First-principles data

KPtH3 (space group P6_3/mmc, #194) was studied in DFT-r2SCAN (remark: without LO-TO splitting), where its highest optical phonon frequency at Γ equals 1555 cm⁻¹.
Within DFT-HSE06, MgCoIrSn (space group F-43m, #216) is found to have a density of states within about 0.2 eV of the Fermi energy of 0.331 states/eV per atom, a spin polarization near the Fermi level of -2.54 % and a largest single-site spin moment (m_max) of 1.749 Bohr magnetons.
CaSc2O4 (space group Fd-3m) was studied in DFT-r2SCAN, where its hole effective mass mh* harmonically averaged over directions equals 1.573 m_0, its Hill-averaged shear modulus GH equals 51.94 GPa, its modulus of elasticity (Hill average) equals 139.2 GPa, its c11 equals 183.9 GPa and its c12 equals 126.4 GPa.
Sr2Cu2O5 (space group Pbam, #55) (uniaxially strained by +2.4% along [100], zero transverse strain) was studied in r2SCAN+SOC, where its density of states within about 0.4 eV of the Fermi energy equals 0.485 states/eV per atom.
Within vdW-DF3-opt2, GePb8C3 (space group P3m1) (+1% biaxial strain in the (0001) plane) is found to have a density of states within about 0.4 eV of the Fermi energy of 0.425 states/eV per atom.
Within CHGNet 0.3.0 (machine-learned potential), manganese selenate (space group Cmcm, #63) (-0.75% (001) biaxial strain) is found to have a strain energy per atom of 0.336 meV/atom and a direction-averaged in-plane stress σip (positive for tension) of -0.529 GPa.
Within MACE-MPA-0 (machine-learned potential), MgHg2Te3 (space group P-3m1, #164) (remark: without LO-TO splitting) is found to have a highest optical phonon frequency at Γ of 157 cm⁻¹.
Within DFT-r2SCAN, Na5CuN2 (space group I4/mmm, #139) (uniaxially strained by +0.5% along [001]) is found to have a lattice parameter along the a axis of 6.705 Å, a length of lattice vector c of 8.206 Å, a mass per unit volume of 1.859 g/cm³, a mean distance to the closest neighbouring atom of 2.165 Å, a shortest Na–X distance (X in the first shell) of 2.254 Å and a distance from Na to its farthest first-shell neighbor of 2.379 Å.
Within r2SCAN+D3(BJ), CH4N2O (space group P21212) (at 1 GPa) is found to have an effective mass of electrons of 1.72 m_0.
Within r2SCAN-L, SrMgTi2N4 (space group P4mm, #99) is found to have a volume of 13.5 A^3/atom.
KNaMnH6 (space group I-4m2, #119) was studied in DFT-PBEsol, where its theoretical band gap Eg equals 2.15 eV.
WMo5 (space group P-3m1, #164) was studied in DFT-r2SCAN, where its density of states within about 0.2 eV of the Fermi energy equals 0.561 states/eV per atom.